Computed values

r2SCAN run on Ge6NbTi2 (C222) finished: unit-cell edge length a = 4.943 Å, cell parameter along the b axis = 8.549 Å, unit cell dimension c = 6.768 Å, ρ = 7.250 g/cm3, average nearest-neighbour interatomic distance = 2.660 Å, minimum distance from Ge to its nearest neighbors = 2.647 Å